We ran r2SCAN on the (110) orthorhombic IrSi surface (9.8 Å thick layer) and found that its surface energy σ is 2.23 J m-2.
We ran r2SCAN on the (110) RhLiNa$_2$H$_6$ surface [No. 225] (10.2 Å thick layer) and found that its surface energy σ is 0.61 J m-2.